{"compound": "the reaction CH3CH(CH3)OH* → CH3C(CH3)OH* + H* on Ru(0001) precovered with 2.0 CH2CHCHCH2 per nm²", "system": "1.02 nm² cell", "method": "rev-vdW-DF2", "stretched C-H bond length in the TS geometry (bond breaking) [Å]": 1.53, "transition-state imaginary-mode wavenumber with immobile slab atoms, sign dropped [cm-1]": 938, "net atomic Bader charges summed over the adsorbate in the transition state [e]": -0.20, "zero-point energy contribution to the forward activation barrier [eV]": -0.18}